compound, space group, system, method, remark, result
"monoclinic (P21/c) ZrO2 with La on 6.25% of the cation sites, Ga on 6.25% of the cation sites and compensating vacancies on 3.12% of the O sites", -, "stress-free, one quasi-random Zr28La2Ga2O62 cell", r2SCAN+rVV10, -, density 5.825 g/cm³; effective polar phonon frequency 310 cm-1
HfO2, P2_1/c, "monoclinic baddeleyite phase, a < b < c, β = 100°, [101] tension, all other stress components relaxed", r²SCAN, -, volume change (at 1% tensile strain) 0.5 %; volume change (at 2.5% tensile strain) 1.2 %; volume change (at 3.8% tensile strain) 1.7 %; volume change (at 4.4% tensile strain) 1.9 %; volume change (at 5% tensile strain) 2.1 %; volume change (at 5.6% tensile strain) 2.3 %
bare amorphous InGaZnO4, -, "O atom (bonded to C, and to Ga of the surface) of intact adsorbed CO2, coverage 0.86 per nm²", r2SCAN ΔSCF on r2SCAN+rVV10 geometries, "not checked against measurements; one small patch, and a learned potential made the glass; a bond of the surface opens", core-level O 1s binding-energy shift (relative to O bonded to C in gaseous CO2) -3.41 eV; initial-state part of the O 1s shift (relative to O bonded to C in gaseous CO2) -0.96 eV; final-state (screening) part of the O 1s shift (relative to O bonded to C in gaseous CO2) -2.45 eV
TiN, Fm-3m, substitutional Si on the Ti site at the coherent (111) twin boundary with the mirror plane on the cation layer, RPBE on r2SCAN geometries, not checked against measurements; the reference site may not be converged, "segregation energy (on the site nearest the fault plane, negative if bound) 1.553 eV; segregation energy (on the lowest site near the fault, negative if bound) -0.162 eV"
YF3(010), -, "ligand transfer F* + SiCl2(CH3)2 → Cl* + SiFCl(CH3)2, which hands Cl to a top Y atom (originally bonded to 8 F), 1.66 nm² cell", ωB97M-V//r2SCAN+rVV10, not checked against measurements, "adsorption energy before reaction (negative if bound) -0.62 eV; reaction energy (from the separated reactants to the separated products) -0.37 eV; reaction energy (from the separated reactants to the adsorbed products, before desorption) -1.14 eV; desorption energy of the gaseous product 0.77 eV"
ZnCl2 adsorption on clean Ia-3 In2O3(111), -, "coverage 0.56 × 10¹⁴ cm⁻², molecular state", rev-vdW-DF2//r2SCAN+rVV10, not checked against measurements, adsorption energy (negative if bound) -1.92 eV
reaction of [Co(NH3)5(H2O)]³⁺ with NH3 in water to yield [Co(NH3)6]³⁺ and H2O, -, -, r2SCAN-D4/SMD//B3LYP-D4 with no outer waters, the same calculation in ωB97M-V/SMD missed its lab check; the method's mean absolute error on like measurements is 8.8 log units, log10 of the binding constant at 25 °C 8.4
an O vacancy in a stack of amorphous SiO2 between Pt(111) electrodes, -, "5.8 Å from the electrode's outer plane at interface 1, in the amorphous SiO2, at a site bonded to 2 Si, 9.9×10¹³ per cm²", HSE06, one site in one model; includes a wider rearrangement of the stack; run without spin; not checked against measurements, formation energy at the electrode's Fermi level (against O2 molecules) 5.44 eV; scavenging energy to move this site's O into the electrode (negative if favourable) (between the electrode's inner atoms) 6.12 eV; energy to move this site's O to the nearer interface (negative if favourable) 4.03 eV